According to r²SCAN+U, Mn<sub>3</sub>CaSi<sub>2</sub>O<sub>8</sub> (space group Pmn2<sub>1</sub>) has a magnetic moment of 0.00 μB/atom. According to DFT-r2SCAN, Hf<sub>3</sub>Lu<sub>2</sub>Si<sub>4</sub> (space group Pnma) has a magnetic moment of 0.00 μB/atom. At the r²SCAN+rVV10 level, Cu<sub>6</sub>BC<sub>5</sub>N<sub>2</sub> (space group P3m1) shows a magnetic moment of 0.02 μB/atom. According to DFT-r2SCAN, InCu<sub>3</sub> (space group P6<sub>3</sub>/mmc) has a magnetic moment of 0.00 μB/atom. According to r²SCAN+U, LiCrSi2O6 (space group P21/c) has a magnetic moment of 0.00 μB/atom. At the r²SCAN+U level, NaNd<sub>3</sub>CuHfS<sub>4</sub>O<sub>28</sub>Te<sub>4</sub> (space group P1) (remark: 4f moments left out; the magnetic order is undecided) shows a magnetic moment of 0.02 μB/atom. At the r²SCAN+rVV10 level, TiMg<sub>2</sub>O<sub>2</sub>N (space group I4/mmm) shows a magnetic moment of 0.00 μB/atom. At the r²SCANh level, ordered Mg<sub>2.8125</sub>Cd<sub>0.1875</sub>N<sub>2</sub> (space group R3) shows a magnetic moment of 0.00 μB/atom.